shorted metal-ferroelectric-metal structure of Pca2_1 HfO2(001) with Mo(110) as top and bottom electrodes, 8 cation planes thick, bcc Mo strained to fit the film, abrupt single-domain model, polarization counted from cubic fluorite, with 1/2 O removed for each outermost cation at its top interface, polarized away from the top interface, at the interface that the polarization points toward; r2SCAN+rVV10 (remark: not checked against measurements); interplanar distance from the film's interfacial cation layer to the nearest electrode plane 2.57 Å; first-layer buckling of the electrode 0.39 Å; Bader charge per unit area of the electrode half nearer the interface -0.29 e/nm²; average Bader charge of the film's outermost O atoms -1.25 e; maximum height of the film's O atoms above its outermost cation plane 0.84 Å
Pt2Al3 (P-3m1, trigonal), free-standing wire, 0.44 nm across and running along [0001],, 5 atoms per repeat, as Al3Pt2, 300 K, current along the wire; r²SCAN (remark: not checked against measurements); ballistic conductance Gb 1.01 G₀; Sharvin conductance per unit cross section GSh/A 0.508 ×10¹⁵ S/m²; ballistic G/A as a fraction of the bulk value 1.58; electrical conductivity normalized to the bulk value for the same constant relaxation time 1.78
reaction Ru(dmbd)(CO)3* → Ru(dmbd)(CO)2* + CO* on Ru(0001) precovered with 7.5 NH per nm², 1.59 nm² cell, dmbd: 2,3-dimethylbutadiene; optB88-vdW//rev-vdW-DF2 (remark: the same calculation in rev-vdW-DF2 missed its lab check on clean surfaces' barriers; a ligand is bound by another atom than usual; the layer has a lower arrangement that the search missed); Ea from the adsorbed reactant 0.15 eV
the reaction TiF4* + H* → TiF3* + HF* on Si/Ti-terminated C54-TiSi2(131) (axes a < b < c); optB88-vdW//rev-vdW-DF2 (remark: the same calculation in rev-vdW-DF2 missed its lab check; the saddle is only one stage's, and another may be higher; DFT didn't follow the whole path); ΔE‡ from the separately adsorbed reactants 1.25 eV
initially bare NbN(100), after replacing 2.6 N per nm² by O, reaction N(surface) + H2O(g) + 1/2 H2(g) → O(surface) + NH3(g), 0.78 nm² cell; r2SCAN+rVV10 (remark: not checked against measurements; a rebuilt layer, which a real surface needn't reach); mean energy of reaction for building up this coverage from zero -0.36 eV; average reaction energy from 1.3 per nm² to this coverage -0.44 eV
H-Si(110) surface with each top Si atom singly terminated, etch step H2O2(g) → H2O (near the surface, with no covalent bond to it) + O (on the site's own Si and its neighbour Si), with the surface's Si-Si (the named bond) parted (the first reaction of H2O2 near the Si-Si chain bond of (*Si)(*SiH)2Si(OH)), 1.25 nm² cell; r2SCAN+rVV10; zero-point vibrational energy (ZPVE) correction to the pre-reaction adsorption energy 0.05 eV; ΔZPE_rxn (separated reactants → product) 0.05 eV
a bilayer of α-In2Se3-type Al2Se3 (fourfold side down) sliding from AbBcA BcCaB to AbBcA CaAbC stacking, sites lettered from the bottom, anions in capitals; r2SCAN+rVV10 (remark: not checked against measurements; rough, as the gap is nearly or fully closed); electrostatic potential step change (top − bottom, in vacuum) -6.2 mV; switchable 2D polarisation (half the magnitude of the change in vertical dipole per unit area) 0.028 pC/m; interlayer binding energy (in AbBcA BcCaB stacking) 15.35 meV/Å²; peak interlayer shear stress (out of AbBcA BcCaB stacking) 282 MPa
the gas-phase reaction MoCp2 + B(OH)(OSiH3)2 → MoH(OB(OSiH3)2)Cp2, second reactant: a molecular model of boron's hydroxyl; surface modeled: silica; ωB97X-D3(BJ); H–O distance in the product (broken bond) 2.44 Å; product Mayer bond order for the broken hydrogen–oxygen bond 0.00; interatomic distance R(Mo-H) of the newly created bond in the product 1.65 Å; Mayer's bond order for the new molybdenum-hydrogen bond in the reaction product 0.83; interatomic distance R(Mo-O) of the newly created bond in the product 2.08 Å; Mayer's bond order for the new molybdenum-oxygen bond in the reaction product 0.52
Ti2N (P42/mnm), Br trapped at a vacancy of N; RPBE on rescaled r2SCAN geometries (remark: not checked against measurements); log10 of the vacancy concentration per host atom required to trap 50% of the Br at 100 °C -23.9; log10 of the vacancy concentration per host atom required to trap 50% of the Br at 400 °C -13.0; log10 of the vacancy concentration per host atom required to trap 50% of the Br at 800 °C -7.9
cubic ZnS, Nb substituting for Zn; HSE; lowest value of q among the stable charge states 0.00 e
InGaZnO4 (R3m) with B on 11.1% of the Zn sites (1.4×10²¹ cm⁻³), crystal with Ga and Zn in separate layers, periodic array of neutral dopants, at the undoped r2SCAN lattice, site symmetry m, no spin-orbit coupling; LAK on r2SCAN geometries (remark: the same calculation in HSE06 missed its lab check; another form is close in energy, and other methods may prefer it); Fermi level with the valence band maximum set to zero 3.287 eV; doping-induced increase in optical bandgap 1.320 eV; electron optical effective mass 0.475 m_e; bare plasma frequency ωp 1.99 eV
adsorbate-free Ta(110) surface, ordered monolayer of the thiol C12H10S (R-SH → RS* + ½ H2, R = biphenyl-4-yl), 4.35 molecules per nm², 2 per cell; rev-vdW-DF2 (remark: not checked against measurements); energy of reaction per attached molecule starting from the unfunctionalised substrate and the gas (negative if downhill) -3.38 eV; ΔE_rxn per unit area (vs uncoated surface + gas, negative if exothermic) -14.7 eV/nm²; surface work function prior to functionalisation 4.98 eV